Compound, Symmetry, Case, Method, Remark, Result
wurtzite GaN, P6_3mc, "boron–zinc defect pair (B(Ga)–Zn(Ga)), charge -1, C1 symmetry, local vibrational mode: the 2nd highest of 8", r²SCAN, may lie within the host's longitudinal optical band, harmonic wavenumber 763 cm-1; harmonic wavenumber (¹⁰B in place of ¹¹B at the defect's B) 774 cm-1
otherwise H-passivated (110) surface of Si, -, "band of the Si-H stretch of SiH3 bonded to Si (3 modes per cell) at the reacting site after the step SiH4(g) → SiH3* + H* (at two bonded surface atoms (bare Si and bare Si)), in-plane cell area of 1.3 nm²", r2SCAN+rVV10, the product may have lower forms, harmonic wavenumber (intensity-weighted mean) 2220 cm-1; anharmonic wavenumber (Morse estimate) 2143 cm-1; harmonic wavenumber with D in place of H 1598 cm-1
(0001) face of beta-Si3N4 carrying 6.0 NH2 sites and 6.0 NH sites per nm², -, "band of the twist of NH2 bonded to two Si (mixed with the Mo-N stretch of N bonded to Mo and Si; one mode per cell) at the reacting site after the step N-H* + MoCl5 → N-MoCl4* + HCl, in-plane cell area of 1.5 nm²", rev-vdW-DF2, such values missed their lab check in r2SCAN+rVV10; the product may have lower forms, harmonic wavenumber 1109 cm-1
α-quartz SiO2, P3_221, "carbon–sodium defect pair (C(Si)–Na(i)), charge +1, C1 symmetry, local vibrational mode: the 2nd highest of 5, in a phonon gap", HSE06 at r2SCAN's lattice, "its lab check passed, but had no case like this", harmonic wavenumber 1024 cm-1
4H-SiC, -, "silicon–hydrogen defect pair (Si(C)–H(i)), 4H polytype, charge +1, Cs symmetry, local vibrational mode: the 2nd highest of 3", RPBE at r2SCAN's lattice, -, harmonic wavenumber 1089 cm-1
zinc blende SiGe, -, "hydrogen–oxygen defect pair (H(i)–O(i)), an ordered alloy, charge +1, C1 symmetry, local vibrational mode: the 3rd highest of 5 found about its light atoms", r²SCAN, further local modes may be missing, "harmonic wavenumber 754 cm-1; harmonic wavenumber (64-site cell, one k-point) 752 cm-1; harmonic wavenumber (D in place of the defect's H) 723 cm-1; harmonic wavenumber (¹⁸O in place of ¹⁶O at the defect's O) 723 cm-1; harmonic wavenumber (³⁰Si in place of ²⁸Si at a Si 1.72 Å from the defect's O) 748 cm-1"
wurtzite AlN, P6_3mc, "hafnium–nitrogen defect pair (Hf(Al)–N(i)), charge -2, Cs symmetry, local vibrational mode: the 2nd highest of 3, mostly of atoms other than the defect's N", RPBE at r2SCAN's lattice, -, "harmonic wavenumber (72-site cell, one k-point) 1005 cm-1"
HfZrO4, Pc, "tantalum–hydrogen defect pair (Ta(Hf)–H(i)), polar orthorhombic phase, Hf and Zr in alternate (001) planes, charge -2, C1 symmetry, local vibrational mode: the 3rd highest of 3", r²SCAN, -, harmonic wavenumber 850 cm-1